{"formula": "AlBN₂(112̄0) surface", "sg": "P3m1", "case": "10.0 Å slab", "xc": "PET-OMAD-S (machine-learned potential)", "surface energy per unit area [J m⁻²]": 0.94}
{"formula": "VHfN₂", "sg": "P6̄m2", "case": "neutral vanadium-site vacancy (v_V), 32-atom simulation cell", "xc": "r2SCAN meta-GGA", "remark": "doubtful: differences from other cells or methods may come from unequal k-meshes, smearings or other settings", "largest on-site spin moment [μ_B]": 1.375}
{"formula": "AgCaAs(112̄0) surface", "sg": "P6₃/mmc", "case": "8.8 Å slab", "xc": "PET-MAD-S 1.6 (machine-learned potential)", "surface energy per unit area [J m⁻²]": 0.91}
{"formula": "ZnCd₂SSe₂(100) surface", "sg": "I4̄m2", "case": "4.2 Å slab", "xc": "r2SCAN meta-GGA", "valence band maximum below the vacuum level [eV]": 5.94}
{"formula": "Ge5SiN8", "sg": "Pm", "case": "Al substituting for Ge (site 1 of 5), 1 in 10", "xc": "DFT (PBE)", "substitution energy [eV]": -1.37}
{"formula": "RuCoNiAl", "sg": "F-43m", "case": "(110) surface, 6.1 Å film", "xc": "DFT (PBEsol)", "electron work function [eV]": 4.89}
{"formula": "CdSbS₂Br", "sg": "C2/m", "case": "bismuth dopant on a cadmium site (Bi_Cd) (next to 4 Br and 2 S), 1-in-6 replacement", "xc": "r2SCAN meta-GGA", "cell parameter a [Å]": 13.01, "cell length b [Å]": 4.055, "c [Å]": 9.936, "⟨d_NN⟩ (dopant site, 6-fold coordination) [Å]": 2.848, "per-atom volume change ΔV/V_0 [%]": 3.523}
{"formula": "NiCo₂FeB₄", "sg": "Amm2", "xc": "WC", "D(E) averaged from about 0.4 eV below to about 0.4 eV above E_F [states/eV per atom]": 0.490, "spin polarization near the Fermi level [%]": -4.87, "largest on-site spin moment [μ_B]": 0.651}
{"formula": "FeB-type MnB", "sg": "Pnma", "case": "(001) surface, 4.1 Å film", "xc": "SevenNet-0 (machine-learned potential)", "surface energy per unit area [J m⁻²]": 2.53}
{"formula": "InCuAgPt", "sg": "Pmmm", "xc": "DFT (PBEsol)", "D(E) averaged from about 0.4 eV below to about 0.4 eV above E_F [states/eV per atom]": 0.356}
{"formula": "CdMg₃O₄", "sg": "Pm", "xc": "DFT (PBEsol)", "cell parameter a [Å]": 5.293, "cell length b [Å]": 3.333, "c [Å]": 5.852, "ρ [g/cm^3]": 4.011, "mean NN distance [Å]": 1.993, "mean nearest-neighbour (NN) distance of cadmium for a coordination number of 4 [Å]": 2.175}
{"formula": "TiO₂(010) surface", "sg": "Pnma", "case": "5.7 Å slab", "measured": "bulk TiO2 (phase not stated): band gap = 3.12 eV (300 K)", "xc": "HSE03", "computed band gap [eV]": 4.66}
{"formula": "Hg₄SeTe₃", "sg": "Cm", "xc": "r2SCAN meta-GGA", "mean nearest-neighbour (NN) distance of mercury for a coordination number of 4 [Å]": 2.810}
{"formula": "NiFe", "case": "(110) film, about 9 Å thick ({100} on the underlying cubic axes), with Mn for the outermost Fe", "xc": "optB86b-vdW", "magnetic moment per atom [μB per atom]": 1.90}
{"formula": "Ni₄GeSi₃", "sg": "Pm", "case": "neutral silicon-site vacancy (V_Si) (next to 6 Ni and 2 Si), 32-atom supercell, elemental reference states", "xc": "DFT (PBE)", "E_f [eV]": 1.92}
{"formula": "AlIn₂As₃(112̄0) surface", "sg": "P3m1", "case": "6.4 Å slab", "xc": "HSE06 hybrid DFT", "computed lowest direct band-gap energy E_dir [eV]": 1.350}